Within vdW-DF, CsRb3Se2 (cesium rubidium selenide) in #115 is found to have a volume of 48 Å³ per atom.